Simulation summary

compound & space group & case & theory & remark & result \\
\hline
amorphous phase of In-Ga-Zn-O with 10:1:1 cation stoichiometry & - & O atom (bonded to 4 In; to 3 In without the defect; 2.85 Å from the defect) at an O vacancy holding two H (charge 0; as two H on metals; the missing O was bonded to 3 In and 1 Zn; nearest metals In at 2.1 Å, In at 2.2 Å, Zn at 2.3 Å, In at 3.1 Å and In at 3.2 Å) & DFT-r2SCAN & such values missed their lab check; a learned potential made the glass; the sign means little, as η is near 1 & C_Q(¹⁷O) 2.06 MHz; quadrupole asymmetry parameter η 0.91 \\
cleavage of the SiH$_{2}$–C$_{2}$H$_{4}$ bond in gas-phase SiH$_{2}$(C$_{2}$H$_{4}$) & - & - & r2SCAN-D4//ωB97X-D3(BJ) & not checked against measurements & BDE(0 K) 2.20 eV \\
an isolated pair of neutral O and V atoms & - & lowest electronic state found, positive if the V end is positive & scalar-relativistic r2SCAN & - & μ(R = 0.9 Å) -2.91 D; μ(R = 1 Å) -2.04 D; μ(R = 1.1 Å) -0.96 D; μ(R = 1.2 Å) 0.12 D; μ(R = 1.3 Å) 1.14 D; μ(R = 1.4 Å) 2.07 D \\
gas-phase ion-pair dissociation e⁻ + LaOCl → LaCl⁺ + O⁻ + e⁻ & - & - & r2SCAN-D4//ωB97X-D3(BJ) & not checked against measurements & E$_{th}$ (thermochemical, 0 K) 11.86 eV \\
a-InGaZnO$_{4}$ (cooling rate 3 K/ps) & - & O atom (bonded to 2 In and 1 Ga; 1.77 Å from the defect) at interstitial H (charge +1; as a hydroxyl; nearest metals In at 2.3 Å, Zn at 2.4 Å, Zn at 2.4 Å, Ga at 2.7 Å and In at 2.8 Å) & LAK on r2SCAN geometries & such values missed their lab check; a learned potential made the glass; includes a lasting rearrangement of the glass & C_Q(¹⁷O) -4.40 MHz \\
gaseous MoH2CpI & - & - & r2SCAN-D4//ωB97X-D3(BJ) & - & spin-splitting energy E(S = 1) − E(S = 0) 27.9 kJ/mol \\
gaseous HfCp(OH)3⁻ & - & doublet, anion of: (cyclopentadienyl)trihydroxohafnium & ωB97X-D3(BJ) & the ion is at best metastable & θ$_{min}$(O–Hf–O) 80 deg; max. bond angle O-Hf-O 146 deg \\
GaN & P6$_{3}$mc & ordered alloy with Si on 1 of 8 N sites, B4 parent lattice, cell formula Ga$_{8}$N$_{7}$Si, cell symmetry P3m1, total charge 0, tensile axis [0001], uniaxial stress conditions & DFT-r2SCAN & - & volume change at 1% tensile strain 0.6 %; volume change at 2.5% tensile strain 1.5 %; volume change at 5% tensile strain 3.1 %; volume change at 7.5% tensile strain 4.9 %; volume change at 8.8% tensile strain 5.9 %; volume change at 9.6% tensile strain 6.5 % \\
Be/Zr co-substituted wurtzite GaN with cation-site fractions of 8.33% Be and 8.33% Zr & - & zero external stress, random alloy modelled by one Ga$_{40}$Be$_{4}$Zr$_{4}$N$_{48}$ SQS & DFT-HSE06 & not checked against measurements & piezoelectrically stiffened longitudinal sound velocity along the c axis 7.75 km s⁻¹ \\
pristine β-Si$_{3}$N$_{4}$(0001) & - & C atom (in C3H8Si; bonded to 2 H and Si, and to Si of the surface) of reacted SiMe3Cl (split into C3H8Si (on N and Si), H (on N) and Cl (on Si)), at a coverage of 0.67/nm² & HSE06 ΔSCF on r2SCAN+rVV10 geometries & its lab check passed, but had no case like this; the surface is metastable, as it has a lower form; other products may be lower & binding energy E$_{b}$ of the carbon 1s level with respect to the vacuum level of the surface without adsorbates (calibrated to one measured line) 288.85 eV \\
hydrogen interstitial in the subsurface region of ScSi(010) (Sc-terminated) & - & axes c < a < b, 1.7 H atoms/nm², most stable site 2.15 to 4.3 Å deep & rev-vdW-DF2 & - & smallest of the three hydrogen vibration frequencies in the rigid-lattice approximation 801 1/cm; intermediate frequency among the three frozen-host vibrational modes of the hydrogen atom 846 1/cm; largest of the three hydrogen vibration frequencies in the rigid-lattice approximation 867 1/cm \\
c-In$_{2}$O$_{3}$ & - & pair made of a substitutional C impurity at the O site and a substitutional N impurity at the O site, charge +3, C1 symmetry, local vibrational mode: the 2nd highest of 7 & DFT-r2SCAN & its lab check passed, but had no case like this & harmonic frequency 1204 1/cm; harmonic frequency ω with nitrogen-15 substituted for the defect's nitrogen-14 atom 1202 1/cm; harmonic LVM frequency (defect carbon as ¹³C instead of ¹²C) 1171 1/cm; harmonic frequency ω with an O atom 1.32 Å away from the defect's C labeled as ¹⁸O instead of ¹⁶O 1191 1/cm \\